Simulation summary

hexagonal ScPdGe [P-62m, no. 189], dilute solid solution of copper
functional: r²SCAN
remark: it replaces Pd; with a chemical potential of -1.13 eV for the replaced atom
enthalpy of dissolution of the solute from its elemental form: -0.26 eV

tetragonal BaNb4O6 [P4/mmm, no. 123], dilute solid solution of copper
functional: r²SCAN
remark: it replaces Nb; with a chemical potential of -0.21 eV for the replaced atom
enthalpy of dissolution of the solute from its elemental form: 2.63 eV